alpha-cristobalite SiO2 (101) surface carrying 4.9 × 10¹⁴ single silanols/cm², band of the O-H stretch of OH bonded to Ru (one mode per cell) at the reacting site after the step O-Ru(C5H5)* + H2O → O-Ru(OH)* + CpH (earlier: RuCp2 binds at O-H and loses Cp as CpH), supercell cross-section 1.6 nm² | r²SCAN+rVV10 (remark: such values missed their lab check in r2SCAN+rVV10; the product may have lower forms) | harmonic wavenumber 3727 cm-1 | anharmonic wavenumber (Morse estimate) 3534 cm-1 | harmonic wavenumber with D in place of H 2713 cm-1
the gas-phase dissociative ionization e⁻ + PtMe2(PMe3) → PtMe(PMe3)⁺ + CH3 + 2 e⁻ | B2GP-PLYP-D3(BJ)//ωB97X-D3(BJ) (remark: not checked against measurements) | thermochemical threshold energy at 0 K 8.32 eV
(3OH + H2O)/GaN(0001) with one adsorbate on each top-layer Ga, Mo atom (in F6Mo; bonded to 6 F, and to O of the surface) of reacted MoF6 (turned into F6MoO (with O from the slab, on Ga)), 0.95 nm⁻² coverage | r²SCAN ΔSCF on r²SCAN+rVV10 geometries (remark: its lab check passed, but had no case like this; the slab has an unscreened polarization field; the surface is metastable, as it has a lower form; the slab's own field lowers the top's lines by roughly 0.2 eV against the substrate's; its calibration, in a metal, may not carry over; other products may be lower; less sure, as electrons probably drifted into a level that the hole pulls down; functionals disagree widely; less sure for a transition metal in a compound) | core-level Mo 3d5/2 binding energy (from the vacuum level of the adsorbate-free surface, calibrated to one measured line) 239.31 eV
reaction HF + SiF3(CH2CH2SiH3) → SiH3(CH2CH3) + SiF4 in aqueous solution, solutes in molecular (undissociated) form, 1 M in pure water, implicit solvation only | ωB97M-V/SMD//B3LYP-D4 (remark: checked against only a few measurements; the continuum hydrates HF too weakly) | Gibbs energy of reaction at 25 °C -104.4 kJ/mol | electronic energy of reaction -99.5 kJ/mol